compound	space group	theory	remark	energy relative to the composition-weighted average of Ru$_{5}$Pt$_{3}$ and Ru$_{5}$Ni$_{3}$ in their C2/m forms [meV/atom]
PtNi$_{2}$Ru$_{5}$	Cm, #8	SOGGA11	doubtful: it includes the strain energy of another functional's geometry	-7.320